Q: What does DFT-r2SCAN give for a Zn atom (bonded to 3 O; to 4 O without the defect; 2.58 Å from the defect) at an O vacancy holding two H (charge 0; as two H on metals; the missing O was bonded to 1 In, 1 Ga and 1 Zn; nearest metals Zn at 2.6 Å, In at 2.6 Å, Ga at 2.7 Å, Zn at 2.9 Å and Zn at 3.2 Å) in amorphous InGaZnO4 with a low mass density of 5.53 g cm⁻³ (remark: not checked against measurements; a learned potential made the glass; with the core hole its sign may differ)?
A: The initial-state contribution to the Zn 1s binding energy shift from the average over Zn atoms in the defect-free film is 1.46 eV and the Zn 1s binding energy shift in the initial-state approximation, relative to the same atom without the defect is 1.17 eV.